DFT results

Calculations on MgHgZn2Se4 [Cm, monoclinic] with vdW-DF-C09 yield a reciprocal of the direction-averaged inverse hole effective mass of 0.359 m_0.
Calculations on Cd4SeSPo2 [I-4, tetragonal] with HISS+SOC yield a reciprocal of the direction-averaged inverse hole effective mass of 0.102 m_0 and a Cd2SPo–Cd2SePo mixing energy (I-42d endmembers as reference) of 0.600 meV per atom.